Computed values

Q: What does DFT (r2SCAN) give for Co4Zn3Ge3 (I4/mmm)?
A: The volume is 12.8 Å³ per atom.